Computed values

Within HISS, Nb on Hf's site next to a vacancy of O in monoclinic HfO2 (P21/c) (on the O site with 3 Hf neighbours at a mean 2.08 Å, net spin 1 μB at charge -2 and 2 μB at charge -3, in a metastable form at charge -2) (remark: a lower electronic state was found; the spin is unsure; the host also self-traps holes; such values missed their lab check) is found to have an Eem^vert (h⁺ capture, initial q = -3) of 5.22 eV. Within hybrid DFT (HSE06), a N_Si center in β-silicon nitride (spin state with total moment 1 μB for defect charge 0 and 0 μB for defect charge -1, metastable form of the defect at charge 0) (remark: such energies were too low in their lab check) is found to have a vertical PL energy, conduction band electron captured by the defect at q = 0 of 3.17 eV, an E_opt (vertical), electron photoionization to the conduction band from charge -1 of 4.90 eV, an Eem^vert (h⁺ capture, initial q = -1) of 0.87 eV and an E_opt (vertical), hole photoionization to the valence band from charge 0 of 2.60 eV. Within DFT (r2SCAN), Si on N's site in wurtzite GaN (P63mc) (net spin 1 μB at charge 0 and 0 μB at charge -1) (remark: such energies were too low in their lab check) is found to have a vertical PL energy, conduction band electron captured by the defect at q = 0 of 0.60 eV, an E_opt (vertical), electron photoionization to the conduction band from charge -1 of 1.52 eV, an Eem^vert (h⁺ capture, initial q = -1) of 0.84 eV and an E_opt (vertical), hole photoionization to the valence band from charge 0 of 1.76 eV. S on O's site in monoclinic ZrO2 (P21/c) (on the O site with 3 Zr neighbours at a mean 2.09 Å, net spin 0 μB at charge 0 and 1 μB at charge -1) was studied in HISS (remark: the host also self-traps holes; such values missed their lab check), where its Eem^vert (h⁺ capture, initial q = -1) equals 4.93 eV. Bi on Si's site in alpha-quartz SiO2 (P3221) (net spin 0 μB at charge +1 and 1 μB at charge 0) was studied in HISS (remark: such values missed their lab check), where its vertical PL energy, conduction band electron captured by the defect at q = +1 equals 4.68 eV, its E_opt (vertical), electron photoionization to the conduction band from charge 0 equals 7.69 eV, its Eem^vert (h⁺ capture, initial q = 0) equals 1.28 eV and its E_opt (vertical), hole photoionization to the valence band from charge +1 equals 4.30 eV. Within hybrid DFT (HSE06), Sb_Si-Cl_i in diamond cubic silicon (Fd-3m) (spin state with total moment 1 μB for defect charge +1 and 0 μB for defect charge 0, metastable form of the defect at charge +1) (remark: it has rearranged away from the named sites; one charge is never the lowest (negative U); the pair isn't bound at some charges; such energies were too low in their lab check) is found to have a vertical PL energy, conduction band electron captured by the defect at q = +1 of 0.54 eV, an E_opt (vertical), electron photoionization to the conduction band from charge 0 of 0.85 eV, an Eem^vert (h⁺ capture, initial q = 0) of 0.29 eV and an E_opt (vertical), hole photoionization to the valence band from charge +1 of 0.60 eV.